Computed values

| Crystal | Symmetry | Case | Theory | Result |
|---|---|---|---|---|
| tetragonal Sr2ScVO6 | I4/m | - | PBE | cell length a 5.587 angstrom; lattice constant c 7.983 angstrom; crystal density 4.894 g cm⁻³; ⟨d_NN⟩ 2.062 angstrom; average distance from Sr to its 12 nearest neighbors 2.809 angstrom |
| Bi4Sb2STe8 | C2/m | - | r2SCAN+rVV10 | cell length a 20.87 angstrom; lattice parameter b 4.306 angstrom; lattice constant c 14.35 angstrom; crystal density 7.096 g cm⁻³; ⟨d_NN⟩ 3.028 angstrom; β angle of the conventional unit cell 129.3 deg |
| orthorhombic Ge3SiO8 | Cmmm | Sb-on-Si substitution (SbSi), 1 in 4 | PBE | cell length a 6.323 angstrom; lattice parameter b 6.344 angstrom; lattice constant c 5.805 angstrom; average distance from the dopant site to its 6 nearest neighbors 2.011 angstrom; ΔV_atom/V_atom 4.390 % |
| triclinic Si9Ge3N16 | P1 | - | LDA | cell length a 5.676 angstrom; lattice parameter b 7.837 angstrom; lattice constant c 7.855 angstrom |
| trigonal lanthanum yttriate | P3m1 | - | PBEsol | cell length a 3.779 angstrom; lattice constant c 5.913 angstrom; crystal density 6.263 g cm⁻³; ⟨d_NN⟩ 2.305 angstrom; minimum atomic pair distance r_min 2.196 angstrom |
| tetragonal Cu6PAs | P4/mmm | - | PBEsol | cell length a 3.647 angstrom; lattice constant c 7.267 angstrom |
| L12 HfRh3 | - | Mo-on-Hf substitution (MoHf), 1 in 8 | PBE | cell length a 3.928 angstrom; average distance from the dopant site to its 12 nearest neighbors 2.728 angstrom; ΔV_atom/V_atom -0.894 % |
| Ga4PAs3 | Amm2 | Si substituting for As (site 1 of 2), under -1.5% of biaxial strain in the (001) plane, 1 in 12 | PBEsol | cell length a 3.905 angstrom; lattice parameter b 7.806 angstrom; lattice constant c 11.36 angstrom; average distance from the dopant site to its 4 nearest neighbors 2.374 angstrom; ΔV_atom/V_atom 0.128 % |
| rhombohedral NbSiC2 | R3m | - | r2SCAN | cell length a 3.201 angstrom; lattice constant c 16.62 angstrom; crystal density 4.897 g cm⁻³; ⟨d_NN⟩ 1.960 angstrom; minimum atomic pair distance r_min 1.923 angstrom |
| ScIn2GaO6 | R3 | - | PBE | cell length a 5.406 angstrom; lattice constant c 14.38 angstrom |
| tetragonal Ti8N5 | P-4m2 | O-on-N substitution (ON) (site 2 of 4), 1 in 10 | r2SCAN | cell length a 4.192 angstrom; lattice constant c 8.568 angstrom; average distance from the dopant site to its 6 nearest neighbors 2.124 angstrom; ΔV_atom/V_atom -0.117 % |
| trigonal In2Ga2STe3 | P3m1 | Mg-on-In substitution (MgIn) (next to 1 In and 3 S), 12.5% Mg | r2SCAN+D3(BJ) | cell length a 4.091 angstrom; lattice constant c 16.72 angstrom; average distance from the dopant site to its 4 nearest neighbors 2.586 angstrom; ΔV_atom/V_atom -1.271 % |